Calculated properties

* Ba2HfZrP4 (barium hafnium zirconium phosphide) (space group #10): DFT-PBEsol density of states N(E) averaged over approximately EF ± 0.2 eV 0.188 states/eV per atom, VRH shear modulus G 45.11 GPa, Young's modulus (Voigt–Reuss–Hill average) 113.3 GPa, Hill-averaged Poisson ratio 0.256, aggregate compressional wave velocity VP 4.845 km s⁻¹, aggregate shear-wave velocity VS 2.775 km s⁻¹
* Mg-Au-Sn compound Mg4AuSn (space group #97): SCAN density of states N(E) averaged over approximately EF ± 0.2 eV 0.360 states/eV per atom
* L12 FePt3, under uniaxial strain of +3% in the [110] direction: DFT-r2SCAN (remark: not the ground state) density of states N(E) averaged over approximately EF ± 0.2 eV 0.723 states/eV per atom, avg. Fermi velocity vF 4.231 10⁵ m/s, spin polarization around the Fermi energy -25.04 %, maximum spin magnetic moment on a single atom 3.580 Bohr magnetons, ΔE vs. the undeformed cell 8.699 meV atom⁻¹, uniaxial stress σ (positive in tension) 5.926 GPa [experiment: unstrained FePt3 (Pm-3m): ordered moment = 3.3 μB (for Fe)]
* beta-NiMn, under uniaxial strain of +0.8% in the [110] direction: DFT-PBEsol density of states N(E) averaged over approximately EF ± 0.2 eV 0.770 states/eV per atom, avg. Fermi velocity vF 3.297 10⁵ m/s, spin polarization around the Fermi energy -63.09 %, maximum spin magnetic moment on a single atom 3.424 Bohr magnetons, ΔE vs. the undeformed cell -0.521 meV atom⁻¹, uniaxial stress σ (positive in tension) -0.032 GPa